Task: estimate the r2SCAN meta-GGA result for Ta2Nb5Mo4 (No. 12).
Answer: NN Nb–Mo separation 2.73 Å and NN Ta–Mo separation 2.76 Å

Task: estimate the r2SCAN meta-GGA result for LaCeMg2Hg4 (No. 166).
Answer: NN Mg–Hg separation 3.15 Å, NN Ce–Hg separation 3.16 Å and NN La–Hg separation 3.20 Å

Task: estimate the r2SCAN+rVV10 result for KTlGeS3 (No. 12).
Answer: NN Ge–S separation 2.17 Å, NN Tl–S separation 2.98 Å and NN K–S separation 3.25 Å

Q: What does r2SCAN meta-GGA give for V3InC2 (No. 194)?
A: The NN V–C separation is 1.99 Å and the NN V–In separation is 2.92 Å.

Task: estimate the r2SCAN+rVV10 result for Rb2Pa2UTe6 (C2/m).
Answer: NN Pa–Te separation 3.11 Å, NN U–Te separation 3.15 Å and NN Rb–Te separation 3.62 Å

Q: What does r2SCAN meta-GGA give for Nb2Co5ZnB2 (P4/mbm)?
A: The NN Co–B separation is 2.04 Å, the NN Co–Zn separation is 2.48 Å and the NN Nb–B separation is 2.50 Å.

Task: estimate the r2SCAN meta-GGA result for CuTi3S6 (No. 148).
Answer: NN Ti–S separation 2.41 Å and NN Cu–S separation 2.46 Å

Task: estimate the r2SCAN+rVV10 result for Tl2AsF5 (No. 63).
Answer: NN As–F separation 1.79 Å and NN Tl–F separation 2.72 Å

Q: What does r2SCAN meta-GGA give for Ca2GaNbO6 (No. 12)?
A: The NN Ga–O separation is 1.97 Å, the NN Nb–O separation is 1.98 Å and the NN Ca–O separation is 2.32 Å.

Task: estimate the r2SCAN meta-GGA result for Gd5In3 (I4/mcm).
Answer: shortest Gd–Gd bond length 3.05 Å, shortest In–In bond length 3.05 Å and NN Gd–In separation 3.21 Å

Q: What does r2SCAN meta-GGA give for YbAuSi (Imm2)?
A: The NN Au–Si separation is 2.56 Å, the NN Yb–Si separation is 2.97 Å and the NN Yb–Au separation is 2.99 Å.

Task: estimate the r2SCAN+rVV10 result for PdSeBr3 (C2/c).
Answer: NN Pd–Se separation 2.33 Å, NN Se–Br separation 2.39 Å and NN Pd–Br separation 2.44 Å

Q: What does r2SCAN meta-GGA give for Ti4IrAu (No. 123)?
A: The NN Ti–Ir separation is 2.68 Å, the shortest Ti–Ti bond length is 2.79 Å and the NN Ti–Au separation is 2.84 Å.

Task: estimate the r2SCAN meta-GGA result for La4O4(PO4)Cl (No. 31).
Answer: NN P–O separation 1.54 Å, NN La–O separation 2.34 Å and NN O–Cl separation 3.03 Å

Q: What does r2SCAN meta-GGA give for Mn2Co2GeSi (No. 26)?
A: The NN Co–Si separation is 2.24 Å, the NN Co–Ge separation is 2.30 Å and the NN Mn–Si separation is 2.56 Å.

Q: What does r2SCAN+U+rVV10 give for Tl3Mn2I8 (No. 12)?
A: The NN Mn–I separation is 2.69 Å and the NN Tl–I separation is 3.31 Å.